First-principles data

GGA-PBE run on SrLaSn₂O₆ [R32, #155] finished: near-Fermi-level density of states (DOS, window half-width ≈ 0.2 eV) = 0.112 states/eV per atom
GGA-PBE run on TaW₂CN₂ [Amm2, #38], at the lattice parameters of VW₂CN₂ finished: near-Fermi-level density of states (DOS, window half-width ≈ 0.2 eV) = 0.310 states/eV per atom
LDA run on Pb₄C₃Ge [P3m1, #156] finished: near-Fermi-level density of states (DOS, window half-width ≈ 0.2 eV) = 0.317 states/eV per atom
GGA-PBE run on CoMoS₂Se₂, two-dimensional crystal, in-plane uniaxial ε = -1.5%, ⊥ shortest lattice translation finished: near-Fermi-level density of states (DOS, window half-width ≈ 0.2 eV) = 0.557 states/eV per atom, spin polarization near the Fermi level = 61.64 %, largest single-site spin moment (m_max) = 0.750 μB, elastic strain energy = 1.426 meV/atom, uniaxial stress as force per unit width (positive for tension) = -0.891 N/m
GGA-PBEsol run on WP [P6̄m2, #187] finished: near-Fermi-level density of states (DOS, window half-width ≈ 0.2 eV) = 0.381 states/eV per atom, Fermi velocity averaged over the Fermi surface = 6.844 10⁵ m/s
PW91 run on Sc2Ni2N3Br3 [P-6m2], on the lattice of Sc2Ni2N3Cl3 finished: near-Fermi-level density of states (DOS, window half-width ≈ 0.2 eV) = 0.303 states/eV per atom
GFN1-xTB (tight binding) run on TiS₂ [P3̄m1, #164], +2.25% strain applied along the [112̄0] axis (remark: doubtful: it relaxed to a cell whose proportions differ from the given one's by over 8%) finished: near-Fermi-level density of states (DOS, window half-width ≈ 0.2 eV) = 0.393 states/eV per atom, Fermi velocity averaged over the Fermi surface = 0.988 10⁵ m/s, elastic strain energy = 3.024 meV/atom, σ (uniaxial, tension positive) = 2.007 GPa
WC run on Rb₂Sn₂H₅Br [P4/mmm, #123], at a pressure of 1 GPa (remark: doubtful) finished: near-Fermi-level density of states (DOS, window half-width ≈ 0.2 eV) = 0.082 states/eV per atom
PBE+D3(BJ) run on TaMoSe₄ [P6̄m2, #187], -0.75% equibiaxial strain in (0001) finished: near-Fermi-level density of states (DOS, window half-width ≈ 0.2 eV) = 0.436 states/eV per atom, elastic strain energy = 1.724 meV/atom, mean in-plane normal stress in the tension-positive convention = -1.642 GPa
LDA run on NbTiS₄ [P3̄m1, #164], at the lattice parameters of NbSnS₄ finished: near-Fermi-level density of states (DOS, window half-width ≈ 0.2 eV) = 0.471 states/eV per atom
GGA-PBEsol run on WOS [Cmmm, #65] finished: near-Fermi-level density of states (DOS, window half-width ≈ 0.2 eV) = 0.346 states/eV per atom
GGA-PBE run on CuOsCa₂O₆ [Fm3̄m, #225] finished: near-Fermi-level density of states (DOS, window half-width ≈ 0.2 eV) = 0.578 states/eV per atom, spin polarization near the Fermi level = 37.71 %